First-principles data

[PBEsol on r²SCAN geometries] Ru2Al3 in I4/mmm, Mg migration by the vacancy mechanism, on Ru's site, paired with a vacancy of Ru (remark: not checked against measurements; an upper bound; activation energies built on it missed their lab check): activation energy for migration within the (001) plane = 3.19 eV, upper bound on the migration barrier for three-dimensional diffusion = 6.47 eV, peak energy of the highest impurity–vacancy exchange step, measured from the most strongly bound impurity–vacancy pair = 2.18 eV